r²SCAN+U+rVV10 gives ordered Rb<sub>0.5</sub>K<sub>0.5</sub>CoBr<sub>3</sub> (space group C2/c, No. 15) a mean Bader atomic volume of rubidium of 29.5 Å³, a mean Bader atomic volume of potassium of 20.8 Å³, a mean Bader atomic volume of cobalt of 14.4 Å³ and a mean Bader atomic volume of bromine of 42.3 Å³.
r2SCAN meta-GGA gives AgIn<sub>12</sub>Ga<sub>6</sub> (space group R-3, No. 148) a mean Bader atomic volume of silver of 25.1 Å³, a mean Bader atomic volume of indium of 25.9 Å³ and a mean Bader atomic volume of gallium of 22.0 Å³.
r²SCAN+rVV10 gives Sn2ICl3 (space group C2/m) a mean Bader atomic volume of tin of 25.5 Å³, a mean Bader atomic volume of iodine of 46.6 Å³ and a mean Bader atomic volume of chlorine of 31.2 Å³.
r2SCAN meta-GGA predicts that Mn<sub>2</sub>Co<sub>4</sub>Ga<sub>2</sub>C (space group I4/mmm, No. 139) has a mean Bader atomic volume of manganese of 10.3 Å³, a mean Bader atomic volume of cobalt of 11.7 Å³, a mean Bader atomic volume of gallium of 12.8 Å³ and a mean Bader atomic volume of carbon of 8.3 Å³.
r2SCAN meta-GGA gives Hf4AuGa3 (space group Pmm2) a mean Bader atomic volume of hafnium of 15.7 Å³, a mean Bader atomic volume of gold of 26.1 Å³ and a mean Bader atomic volume of gallium of 20.9 Å³.
r²SCAN+U predicts that YFeF<sub>6</sub> (space group Fm-3m, No. 225) has a mean Bader atomic volume of yttrium of 12.6 Å³, a mean Bader atomic volume of iron of 7.2 Å³ and a mean Bader atomic volume of fluorine of 17.0 Å³.
r2SCAN meta-GGA predicts that ZrPd<sub>8</sub>Sn<sub>2</sub> (space group C2/m, No. 12) has a mean Bader atomic volume of zirconium of 12.7 Å³, a mean Bader atomic volume of palladium of 17.0 Å³ and a mean Bader atomic volume of tin of 16.0 Å³.
r2SCAN meta-GGA gives Sc9InAl2 (space group P4/mmm) a mean Bader atomic volume of scandium of 16.2 Å³, a mean Bader atomic volume of indium of 39.7 Å³ and a mean Bader atomic volume of aluminum of 37.1 Å³.
r2SCAN meta-GGA gives Ir<sub>2</sub>VIn (space group P4/mmm, No. 123) a mean Bader atomic volume of iridium of 19.0 Å³, a mean Bader atomic volume of vanadium of 8.7 Å³ and a mean Bader atomic volume of indium of 14.4 Å³.
r2SCAN meta-GGA gives Sr6TiRu2O12 (space group C2/m) a mean Bader atomic volume of strontium of 16.3 Å³, a mean Bader atomic volume of titanium of 6.7 Å³, a mean Bader atomic volume of ruthenium of 10.1 Å³ and a mean Bader atomic volume of oxygen of 13.5 Å³.
r²SCAN+U gives Sr3MnTiO7 (space group I4mm) a mean Bader atomic volume of strontium of 15.8 Å³, a mean Bader atomic volume of manganese of 6.7 Å³, a mean Bader atomic volume of titanium of 6.5 Å³ and a mean Bader atomic volume of oxygen of 12.8 Å³.
r2SCAN meta-GGA predicts that Cu<sub>2</sub>PdSe<sub>4</sub> (space group Imma, No. 74) has a mean Bader atomic volume of copper of 13.2 Å³, a mean Bader atomic volume of palladium of 15.4 Å³ and a mean Bader atomic volume of selenium of 24.2 Å³.
r2SCAN meta-GGA predicts that IrPt<sub>4</sub>Cu<sub>3</sub> (space group I4/mmm, No. 139) has a mean Bader atomic volume of iridium of 15.2 Å³, a mean Bader atomic volume of platinum of 16.3 Å³ and a mean Bader atomic volume of copper of 10.1 Å³.
r²SCAN+rVV10 predicts that HgCdS2 (space group R3m) has a mean Bader atomic volume of mercury of 25.1 Å³, a mean Bader atomic volume of cadmium of 20.6 Å³ and a mean Bader atomic volume of sulfur of 27.8 Å³.
r2SCAN meta-GGA gives Ti<sub>3</sub>Sn (space group Cmcm, No. 63) a mean Bader atomic volume of titanium of 14.6 Å³ and a mean Bader atomic volume of tin of 28.4 Å³.
r2SCAN meta-GGA predicts that RhPd<sub>3</sub>B<sub>2</sub> (space group Pm, No. 6) has a mean Bader atomic volume of rhodium of 15.6 Å³, a mean Bader atomic volume of palladium of 15.5 Å³ and a mean Bader atomic volume of boron of 6.4 Å³.
r2SCAN meta-GGA predicts that BaMg2ZnIn (space group I4mm) has a mean Bader atomic volume of barium of 30.3 Å³, a mean Bader atomic volume of magnesium of 11.3 Å³, a mean Bader atomic volume of zinc of 39.4 Å³ and a mean Bader atomic volume of indium of 47.7 Å³.
r2SCAN meta-GGA predicts that SrScTiPt<sub>2</sub> (space group I-4m2, No. 119) has a mean Bader atomic volume of strontium of 19.2 Å³, a mean Bader atomic volume of scandium of 11.5 Å³, a mean Bader atomic volume of titanium of 12.6 Å³ and a mean Bader atomic volume of platinum of 33.6 Å³.
r2SCAN meta-GGA gives Ba2NbMoN5 (space group Cmc21) a mean Bader atomic volume of barium of 23.3 Å³, a mean Bader atomic volume of niobium of 11.4 Å³, a mean Bader atomic volume of molybdenum of 11.6 Å³ and a mean Bader atomic volume of nitrogen of 16.3 Å³.
r2SCAN meta-GGA predicts that Sc<sub>2</sub>ZnGa<sub>3</sub> (space group P3m1, No. 156) has a mean Bader atomic volume of scandium of 12.0 Å³, a mean Bader atomic volume of zinc of 18.1 Å³ and a mean Bader atomic volume of gallium of 20.8 Å³.
r2SCAN meta-GGA predicts that La<sub>3</sub>CuZn<sub>3</sub> (space group Imm2, No. 44) has a mean Bader atomic volume of lanthanum of 26.3 Å³, a mean Bader atomic volume of copper of 20.7 Å³ and a mean Bader atomic volume of zinc of 24.1 Å³.
r²SCAN+rVV10 predicts that C<sub>16</sub>H<sub>12</sub>N<sub>3</sub>O<sub>4</sub>Re (space group P-1, No. 2) has a mean Bader atomic volume of nitrogen of 11.6 Å³, a mean Bader atomic volume of hydrogen of 6.4 Å³, a mean Bader atomic volume of rhenium of 13.6 Å³, a mean Bader atomic volume of carbon of 10.0 Å³ and a mean Bader atomic volume of oxygen of 19.7 Å³.
r²SCAN+U+rVV10 gives KVBr<sub>3</sub> (space group P6<sub>3</sub>/mmc, No. 194) a mean Bader atomic volume of potassium of 23.9 Å³, a mean Bader atomic volume of vanadium of 11.7 Å³ and a mean Bader atomic volume of bromine of 36.2 Å³.
r2SCAN meta-GGA predicts that Sc<sub>3</sub>Ag<sub>2</sub>Zn<sub>4</sub> (space group C2/m, No. 12) has a mean Bader atomic volume of scandium of 12.0 Å³, a mean Bader atomic volume of silver of 23.9 Å³ and a mean Bader atomic volume of zinc of 19.1 Å³.
r²SCAN+rVV10 gives VSbO<sub>2</sub>F<sub>6</sub> (space group P-1, No. 2) a mean Bader atomic volume of vanadium of 6.6 Å³, a mean Bader atomic volume of antimony of 8.4 Å³, a mean Bader atomic volume of oxygen of 14.0 Å³ and a mean Bader atomic volume of fluorine of 14.2 Å³.
r²SCAN+rVV10 predicts that Sn<sub>4</sub>AsSe<sub>7</sub> (space group Cm, No. 8) has a mean Bader atomic volume of tin of 21.6 Å³, a mean Bader atomic volume of arsenic of 18.8 Å³ and a mean Bader atomic volume of selenium of 29.7 Å³.
r2SCAN meta-GGA predicts that GdNi4Si (space group Cmmm) has a mean Bader atomic volume of gadolinium of 15.7 Å³, a mean Bader atomic volume of nickel of 12.9 Å³ and a mean Bader atomic volume of silicon of 13.3 Å³.
r2SCAN meta-GGA gives δ-U<sub>2</sub>Ti a mean Bader atomic volume of uranium of 21.8 Å³ and a mean Bader atomic volume of titanium of 10.8 Å³.
r2SCAN meta-GGA predicts that VRh3Pt12 (space group P4/mmm) has a mean Bader atomic volume of vanadium of 9.0 Å³, a mean Bader atomic volume of rhodium of 13.5 Å³ and a mean Bader atomic volume of platinum of 15.7 Å³.
r2SCAN meta-GGA predicts that BeZnSi<sub>2</sub>As<sub>4</sub> (space group I-4, No. 82) has a mean Bader atomic volume of beryllium of 2.7 Å³, a mean Bader atomic volume of zinc of 15.2 Å³, a mean Bader atomic volume of silicon of 13.4 Å³ and a mean Bader atomic volume of arsenic of 29.1 Å³.
r²SCAN+rVV10 predicts that MnTaTe<sub>4</sub> (space group C2/m, No. 12) has a mean Bader atomic volume of manganese of 12.6 Å³, a mean Bader atomic volume of tantalum of 15.7 Å³ and a mean Bader atomic volume of tellurium of 34.6 Å³.
r2SCAN meta-GGA gives YAu<sub>2</sub>Al (space group R-3m, No. 166) a mean Bader atomic volume of yttrium of 14.9 Å³, a mean Bader atomic volume of gold of 28.2 Å³ and a mean Bader atomic volume of aluminum of 9.7 Å³.